crystal; space group; theory; reflectance at a wavelength of 450 nm [%]; reflectance at a wavelength of 550 nm [%]; reflectance at a wavelength of 633 nm [%]; reflectance at a wavelength of 650 nm [%]
YPt8P2; C2/m; r²SCAN; 54; 56; 58; 59
orthorhombic ordered In0.2Ga0.8; Fmmm; r²SCAN; 92; 91; 90; 91
Li3MgHg2; P-3m1; r²SCAN; 78; 78; 78; 78
KCuScSe3; P21/m; r2SCAN+rVV10; 23; 17; 16; 15
Mg4TaPt5; P4/mmm; r²SCAN; 54; 64; 65; 66
Mg2InGa8; P4/mmm; r²SCAN; 85; 85; 85; 85
rhombohedral ordered Ag3Ga0.5Al0.5; R-3; r²SCAN; 69; 75; 77; 77
tetragonal Zn5Cu4Fe; P4/mmm; r²SCAN; 50; 65; 72; 73